Simulation summary

Q: What does transition-state theory on r2SCAN+rVV10 give for the reaction O-H* + SiMe2(nOct)(NMe2) → O-SiMe2(nOct)* + HNMe2 (SiMe2(nOct)(NMe2) = (dimethylamino)dimethyl(octyl)silane) on amorphous HfO2 with 6.7 OH/nm² (2.39 nm² surface unit cell, gas-phase pressure of 10 Pa) (remark: not checked against measurements; one patch of a glass that a learned potential made)?
A: The Arrhenius activation energy of desorption of the gaseous product (250 °C) is 0.57 eV, the log10 of the prefactor of desorption of the gaseous product in s⁻¹ (250 °C) is 16.2 and the log10 of the rate constant of desorption of the gaseous product in s⁻¹ (250 °C) is 10.8.

Task: estimate the transition-state theory on HSE06-D3(BJ)//r2SCAN+rVV10 result for the reaction Ru(dmbd)(CO)2* + H2 → Ru(dmbd)(CO)2(H2) (which leaves the surface) on amorphous MoO3 with 4.1 OH per nm² (a model of molybdenum's native oxide), carrying the product of Ru(dmbd)(CO)3 → Ru(dmbd)(CO)2* + CO (1.46 nm² surface unit cell, gas-phase pressure of 10 Pa) (remark: not checked against measurements; a structure isn't fully relaxed; its electronic state is in doubt; one patch of a glass that a learned potential made; the precursor's own reaction is doubtful).
Answer: Arrhenius activation energy of desorption of the gaseous product (250 °C) 1.07 eV and log10 of the rate constant of desorption of the gaseous product in s⁻¹ (250 °C) 6.2

Task: estimate the transition-state theory on optB88-vdW//r2SCAN+rVV10 result for the reaction O-H* + MoCl5 → O-MoCl4* + HCl at a full inhibitor layer of acetic acid (bound by AcOH + OH* → C2H3O2* + H2O; 3.4 per nm²) on amorphous WO3 with 4.1 OH per nm² (a model of tungsten's native oxide) (1.46 nm² cell, gas at 10 Pa) (remark: not checked against measurements; a product has no bond to the surface, and might desorb; a surface atom is drawn up, over an unknown barrier; may be too low, as electrons probably enter the slab's coarsely sampled conduction band; one patch of a glass that a learned potential made; with estimated vibrations).
Answer: Arrhenius activation energy of desorption of the gaseous product (400 °C) 0.30 eV and log10 of the rate constant of desorption of the gaseous product in s⁻¹ (400 °C) 12.5

Task: estimate the transition-state theory on rev-vdW-DF2//r2SCAN+rVV10 result for the reaction OH* + PhPO3H2 → C6H6O3P* + H2O (PhPO3H2 = phenylphosphonic acid) on methylated amorphous SiO2 (a model of SiOCH), with 2.8 Si-CH3 and 1.4 OH per nm² (1.45 nm² cell, gas at 10 Pa) (remark: not checked against measurements; one patch of a glass that a learned potential made; the slab may have a lower form).
Answer: Arrhenius activation energy of desorption of the gaseous product (250 °C) 0.32 eV and log10 of the rate constant of desorption of the gaseous product in s⁻¹ (250 °C) 12.1

Q: What does transition-state theory on optB88-vdW//r2SCAN+rVV10 give for the reaction N-H* + Al(iBu)3 → N-Al(iBu)2* + isobutane (Al(iBu)3 = triisobutylaluminium) on amorphous Si3N4 with 4.3×10¹⁴ cm⁻² NH2 and 4.3×10¹⁴ cm⁻² NH (2.33 nm² surface unit cell, gas-phase pressure of 10 Pa) (remark: not checked against measurements; its edge-sharing tetrahedra may be unusually reactive; one patch of a glass that a learned potential made; the slab has a lower form)?
A: The Arrhenius activation energy of desorption of the gaseous product (250 °C) is 0.45 eV and the log10 of the rate constant of desorption of the gaseous product in s⁻¹ (250 °C) is 11.0.

Q: What does transition-state theory on r2SCAN+rVV10 give for the reaction Ru(cymene)(chd) → Ru(cymene)* + chd (with further changes of bonds; Ru(cymene)(chd) = (1,3-cyclohexadiene)(p-cymene)ruthenium) on TiN(111) with θ(O) = 1 at the next N sites and θ(H) = 1/3 on top of the O (0.93 nm² surface unit cell, gas-phase pressure of 10 Pa) (remark: not checked against measurements; other bonds change too; with estimated vibrations)?
A: The Arrhenius activation energy of desorption of the gaseous product (250 °C) is 0.55 eV, the log10 of the prefactor of desorption of the gaseous product in s⁻¹ (250 °C) is 13.4 and the log10 of the rate constant of desorption of the gaseous product in s⁻¹ (250 °C) is 8.1.

Task: estimate the transition-state theory on r2SCAN+rVV10 result for the reaction C5H7N2* + H2 → IMe + H* at a full inhibitor layer of 1,3-dimethylimidazol-2-ylidene (bound by IMe → C5H7N2* + ½ H2; 3.4 per nm²) on W(110) (clean surface) (1.48 nm² surface unit cell, gas-phase pressure of 10 Pa) (remark: this method missed its lab check on layers' densities and losses).
Answer: Arrhenius activation energy of desorption of the gaseous product (250 °C) 1.89 eV, log10 of the prefactor of desorption of the gaseous product in s⁻¹ (250 °C) 18.9 and log10 of the rate constant of desorption of the gaseous product in s⁻¹ (250 °C) 0.7

Task: estimate the transition-state theory on optB88-vdW//r2SCAN+rVV10 result for the reaction O-H* + MoF6 → O-MoF5* + HF on Si0.5Ge0.5(100) with Si–Ge dimers each carrying OH on the Si and H on the Ge, the OH alternating sides along the row (1.22 nm² surface unit cell, gas-phase pressure of 10 Pa) (remark: not checked against measurements; one random arrangement of the alloy).
Answer: Arrhenius activation energy of desorption of the gaseous product (250 °C) 0.31 eV and log10 of the rate constant of desorption of the gaseous product in s⁻¹ (250 °C) 12.4

Task: estimate the transition-state theory on ωB97M-V//r2SCAN+rVV10 result for the reaction Mo(NMe2)3* + H2 → MoH(NMe2)2* + HNMe2 (with further changes of bonds) on hydroxylated monoclinic ZrO2(-111), with 4.5 bridging OH per nm², carrying the product of O-H* + Mo(NMe2)4 → O-Mo(NMe2)3* + HNMe2 (1.33 nm² cell, gas at 10 Pa) (remark: not checked against measurements; a structure isn't fully relaxed; other bonds change too; the precursor's own reaction is doubtful).
Answer: Arrhenius activation energy of desorption of the gaseous product (250 °C) 0.76 eV and log10 of the rate constant of desorption of the gaseous product in s⁻¹ (250 °C) 10.3

Q: What does transition-state theory on optB88-vdW//r2SCAN+rVV10 give for the reaction Si-H* + MoCl5 → Si-Cl* + MoHCl4 at a full inhibitor layer of butanethiol (bound by BuSH + NH2* → C4H9S* + NH3; 3.4 per nm²) on Si(100)-(2×1) surface with one NH2 and one H per dimer and all NH2 groups aligned on one side of the row (1.18 nm² surface unit cell, gas-phase pressure of 10 Pa) (remark: not checked against measurements; with estimated vibrations)?
A: The Arrhenius activation energy of desorption of the gaseous product (400 °C) is 1.10 eV and the log10 of the rate constant of desorption of the gaseous product in s⁻¹ (400 °C) is 11.2.

Task: estimate the transition-state theory on rev-vdW-DF2//r2SCAN+rVV10 result for the reaction [C2H3O2]* + Ru(acac)2(CO)2 → [C2H3O2]Ru(acac)2(CO)* + CO (Ru(acac)2(CO)2 = bis(acetylacetonato)dicarbonylruthenium) at a full inhibitor layer of acetic acid (bound by AcOH → C2H3O2* + ½ H2; 7.6 per nm²), less one molecule per cell, on Ru(0001) (clean surface) (1.57 nm² surface unit cell, gas-phase pressure of 10 Pa) (remark: not checked against measurements; the separated products may be too high; with estimated vibrations).
Answer: Arrhenius activation energy of desorption of the gaseous product (250 °C) 0.28 eV and log10 of the rate constant of desorption of the gaseous product in s⁻¹ (250 °C) 12.7

Task: estimate the transition-state theory on HSE06-D3(BJ)//r2SCAN+rVV10 result for the reaction O-H* + HfCl4 → O-HfCl3* + HCl on GaN(0001), with OH on three in four of the top Ga atoms and H2O on the rest (1.05 nm² cell, gas at 10 Pa) (remark: not checked against measurements; other bonds change too; the polar slab has an unscreened field; the slab has a lower form).
Answer: Arrhenius activation energy of desorption of the gaseous product (250 °C) 0.29 eV and log10 of the rate constant of desorption of the gaseous product in s⁻¹ (250 °C) 11.6

Q: What does transition-state theory on rev-vdW-DF2//r2SCAN+rVV10 give for the reaction [C6H6N]* + Ir(MeCp)(chd) → MeCp* + [C6H6N]Ir(chd) (Ir(MeCp)(chd) = (1,3-cyclohexadiene)(methylcyclopentadienyl)iridium) at a full inhibitor layer of aniline (bound by aniline → C6H6N* + ½ H2; 5.4 per nm²), less one molecule per cell, on bare Cu(111) (1.48 nm² cell, gas at 10 Pa) (remark: not checked against measurements; with estimated vibrations)?
A: The Arrhenius activation energy of desorption of the gaseous product (250 °C) is 1.19 eV and the log10 of the rate constant of desorption of the gaseous product in s⁻¹ (250 °C) is 5.4.

Q: What does transition-state theory on optB88-vdW//r2SCAN+rVV10 give for the reaction C4H10O3P* + H2O → BuPO3H2 + OH* at a full inhibitor layer of butylphosphonic acid (bound by BuPO3H2 → PC4H10O3* + ½ H2; 5.2 per nm²) on distorted bare cubic TaN(100) surface (1.54 nm² surface unit cell, gas-phase pressure of 10 Pa) (remark: r2SCAN+rVV10 missed its lab check on layers' densities and losses; a structure isn't fully relaxed; its electronic state is in doubt; other bonds change too; the ideal slab's distortion is peculiar to this cell; the reference surface relaxed to a lower form)?
A: The Arrhenius activation energy of desorption of the gaseous product (250 °C) is 2.61 eV and the log10 of the rate constant of desorption of the gaseous product in s⁻¹ (250 °C) is -3.0.

Q: What does transition-state theory on rev-vdW-DF2//r2SCAN+rVV10 give for the reaction [C4H9O3P]H* + MoCl5 → [C4H9O3P]MoCl4* + HCl at a full inhibitor layer of butylphosphonic acid (bound by BuPO3H2 → PC4H10O3* + H*; 2.8 per nm²) on OH-terminated wz-CoO(0001), 5.7 bridge-bonded OH per nm², a model for cobalt's native oxide (1.40 nm² surface unit cell, gas-phase pressure of 10 Pa) (remark: not checked against measurements; a chelated product may be lower; the separated products may be too high; this method nearly closes the oxide's gap; with estimated vibrations)?
A: The Arrhenius activation energy of desorption of the gaseous product (400 °C) is 0.39 eV and the log10 of the rate constant of desorption of the gaseous product in s⁻¹ (400 °C) is 12.3.

Task: estimate the transition-state theory on rev-vdW-DF2//r2SCAN+rVV10 result for the reaction C8H20NSi* + H2 → SiMe2(nBu)(NMe2) + H* at a full inhibitor layer of butyl(dimethylamino)dimethylsilane (bound by SiMe2(nBu)(NMe2) → SiC8H20N* + ½ H2; 2.0 per nm²) on Mo(110) (clean surface) (1.54 nm² surface unit cell, gas-phase pressure of 10 Pa) (remark: r2SCAN+rVV10 missed its lab check on layers' densities and losses).
Answer: Arrhenius activation energy of desorption of the gaseous product (250 °C) 0.92 eV and log10 of the rate constant of desorption of the gaseous product in s⁻¹ (250 °C) 10.8